DFT results

formula  system  method  remark  result
clean Si(001)-2×1 at an in-plane strain of −3.0%  reaction Sn (second layer) + Si (top layer) → Sn (top layer) + Si (second layer) (direct exchange between the top two layers; the two bonded atoms swap places directly, with no adatom or vacancy to help), in-plane supercell area 2.22 nm²  r2SCAN+rVV10  not checked against measurements  ΔE$_{rxn}$ -0.83 eV
dissociation of adsorbed Ru(CH$_{2}$CHCHCH$_{2}$) into Ru* and CH$_{2}$CHCHCH$_{2}$* on Ru(10$\bar{1}$1)  -  optB88-vdW//rev-vdW-DF2  this method puts whole depositions too far uphill  reaction energy with each species adsorbed separately -0.04 eV